DFT results

crystal, space group, case, experimental value, method, result
monoclinic FeV₂O₆, C2/m, "double counting: following, bands: pbesol, kelvin: 600, wavelength: 633", -, PBEsol+DMFT at 600 K with no U on the anions, energy gap of the paramagnetic state in the DFT+DMFT calculation of optical properties 0.9 eV; R(633 nm) from DMFT 25 %; α(633 nm) from DMFT 8.7 per μm; optical absorption edge of the insulator at α = 5 μm⁻¹ from dynamical mean-field theory 1.7 eV; fraction of incident solar energy absorbed by the 200 nm insulating layer in DMFT 63 %
hexagonal CaAl₂P₂, P6₃/mmc, -, -, hybrid DFT (HSE06), net magnetization 0.00 μ_B/atom
orthorhombic InAsTe, Pnma, -, "InAsTe (cubic): density 6.1 g/cm³ (calculated from lattice parameter, X-ray diffraction)", rev-vdW-DF2, density 5.81 g/cm3; ΔE vs. competing phases 54 meV per atom
orthorhombic Sc₂S₃, Fddd, -, -, Boltzmann equation in r²SCAN+rVV10, r2SCAN BTE coherent share of κ_lat at 300 K 6.41 %; r2SCAN+rVV10 anisotropy ratio (max/min) of the lattice thermal conductivity at 300 K 1.08; minimum over directions of the lattice thermal conductivity (LTC) at 300 K using r²SCAN with a dispersion correction 5.65 W/mK; r2SCAN+vdW average phonon linewidth-to-frequency ratio at 300 K 1.1 %; direction-averaged lattice contribution to the thermal conductivity at 300 K from Boltzmann transport theory at the r2SCAN level 5.88 W/mK
orthorhombic SrNb₆O₁₆, Amm2, -, -, "MPB, on r²SCAN with the gap of HSE06", lower wavelength bound of a waveguide's anomalous-dispersion regime 708 nm
cubic Gd₃InO₆, Ia3̄, (1 1 1) surface plane, -, DFT (r2SCAN), ionization energy 5.58 eV
TaNbO4, I41/a, temperature: 300, -, DFT (r2SCAN), "4ph scattering rate Γ_4ph normalised by the total rate for heat-carrying modes at 300 K (BTE with r2SCAN force constants) 7.4 %; phonon mean-free-path at a normalised accumulated thermal conductivity of 0.5 at 300 K (Peierls–Boltzmann equation, r²SCAN) 16.3 nm"
Sr4MgIn3, R-3m, -, -, DFT (r2SCAN), cell volume per atom 34.0 Å^3/atom
tetragonal AgMg₂InTe₄, I4̄2m, "temperature: 300, mass of: Mg, mass: 200.6", -, "Boltzmann equation in r²SCAN, with Mg's mass set to 200.6", "directionally averaged κ_L at 300 K from the r2SCAN phonon BTE with one element's mass altered 3.21 W/mK; r2SCAN Boltzmann-transport lattice thermal conductivity κ_l along the best-conducting direction at 300 K after mass substitution on one element 3.27 W/mK; lowest directional κ_L at 300 K (r2SCAN, phonon BTE, mass of one element altered) 3.17 W/mK; r2SCAN-BTE phonon thermal conductivity anisotropy factor (highest/lowest direction) at 300 K after changing the atomic mass of one element 1.03; orientationally averaged lattice thermal conductivity κ_l at 300 K with monoisotopic elements and mass substitution on one species (Peierls–Boltzmann equation, r2SCAN) 3.24 W/mK; mean phonon Γ/ω at 300 K (r2SCAN BTE, atomic mass of one species altered) 3.40 %"
rhombohedral Al₆C₃N₂, R3̄m, -, -, DFT (r2SCAN), B_0 187 GPa
perovskite CaZrS3, Pnma, -, -, r²SCAN+rVV10, formation energy from the elements -2.05 eV/atom
cubic Co₂VGe, Fm3̄m, -, -, DFT-PBEsol, mean spin polarization of the phonon-limited electrical conductivity 68 %; max. current spin polarization P_max over all directions (e–ph scattering only) 68 %; absolute value of the average spin polarisation of the phonon-limited current 68 %; electron-phonon resistivity at 300 K along the direction of highest conductivity 98.66 micro-ohm cm
rhombohedral Ba₄PtO₆, R3̄c, -, -, "HSE06, with r²SCAN's spin-orbit correction", theoretical band gap energy E_g of the photodiode material 3.40 eV
CuBC4N4, P-43m, -, -, hybrid DFT (HSE06), theoretical energy band gap 4.83 eV
rhombohedral HgTl₂O, R3m, -, -, G0W0 with spin-orbit coupling, theoretical energy band gap 1.10 eV
orthorhombic HgZn₂Se₃, Imm2, "temperature: 600, bands: hse06, carriers: electrons, doping: 19", -, perturbation theory (r²SCAN), high-frequency dielectric constant ε_∞ used in the AMSET calculation 7.8